Computed values

[SevenNet-l3i5+D3(BJ) (machine-learned potential)] Cl6 Rb1 Sc1 Zn1 (space group P312): formation energy from the elements = -1.9 eV/atom
[GGA-PBEsol] Fe2 Ge1 Si1 Y1 (space group I4mm): formation energy from the elements = -0.7 eV/atom
[r²SCAN] Ge1 Hf1 O8 Ti2 (space group Cmmm): formation energy from the elements = -3.0 eV/atom
[SevenNet-l3i5 (machine-learned potential)] Lu1 Pd2 Si2 (space group I4/mmm): formation energy from the elements = -0.9 eV/atom
[r²SCAN] Cd1 Ge1 In2 N4 (space group I-42m): formation energy from the elements = -0.1 eV/atom
[rev-vdW-DF2] Pd2Se2IBr3 (space group Pm): formation energy from the elements = -0.5 eV/atom
[r²SCAN+D3(BJ)-ATM] Mg1 S4 Zn3 (space group Pm): formation energy from the elements = -1.2 eV/atom
[r²SCAN] P1 Si1 Ta2 (space group P4mm): formation energy from the elements = -0.5 eV/atom
[GAM] BaSrCdF6 (space group Imm2) (remark: doubtful: it includes the strain energy of another functional's geometry): formation energy from the elements = -3.3 eV/atom
[GGA-PBEsol] Ag2 S5 Sr2 Th1 (space group C2/m): formation energy from the elements = -1.5 eV/atom
[GGA-PBEsol] Au2 Ba2 Ge4 Sb1 Sn1 (space group Amm2): formation energy from the elements = -0.5 eV/atom
[SevenNet-l3i5 (machine-learned potential)] MgSn2S2Se (space group Immm): formation energy from the elements = -0.7 eV/atom
[PET-OMat-S (machine-learned potential)] Sc3Te2S2 (space group C2/m): formation energy from the elements = -1.6 eV/atom
[HSE06+D3(BJ)] Hf2TiSe6 (space group C2/m): formation energy from the elements = -1.4 eV/atom
[HSE] Cd2 Se1 Te2 Zn1 (space group Cmc21): formation energy from the elements = -0.7 eV/atom
[HSE] Rh6 Ti1 V1 (space group P4/mmm): formation energy from the elements = -0.7 eV/atom
[WC] Li2 O2 Sr1 (space group P-3m1) (remark: doubtful: it includes the strain energy of another functional's geometry): formation energy from the elements = -2.2 eV/atom
[SevenNet-0 (machine-learned potential)] S5 Sn3 Te1 (space group P3m1) (remark: doubtful: it includes the strain energy of another functional's geometry): formation energy from the elements = -0.3 eV/atom
[r²SCAN] Al1 In1 Te2 (space group I222): formation energy from the elements = -0.3 eV/atom
[GGA-PBEsol] Ag2 Hg1 S2 Se2 Sn1 (space group Fmm2): formation energy from the elements = -0.2 eV/atom
[GGA-PBEsol] Al4 Rh2 Ru1 (space group Cmmm): formation energy from the elements = -0.8 eV/atom
[GGA-PBEsol] C1 Co6 In2 N1 (space group Fm-3m): formation energy from the elements = -0.1 eV/atom
[PET-OMat-S (machine-learned potential)] Al2 As3 In2 Sb1 (space group R3m): formation energy from the elements = -0.3 eV/atom
[MS1] C1 Si1 Zr2 (space group Pmn21): formation energy from the elements = -0.5 eV/atom